DFT results

Task: estimate the PBEsol on r2SCAN+rVV10 geometries result for Ruddlesden-Popper Sr5Ti4O13 with 2 Ti replaced by Zr per 2 formula units (lowest arrangement found, stress-free, space group Cc, the ideal Ruddlesden-Popper cell's axes a ≤ b) (remark: not checked against measurements).
Answer: mean Born effective charge of Zr along a 6.04 e, mean Born effective charge of Zr along b 6.04 e, mean Born effective charge of Zr along c 6.33 e, mean Born effective charge of O along a -2.99 e, mean Born effective charge of O along b -2.99 e and mean Born effective charge of O along c -2.91 e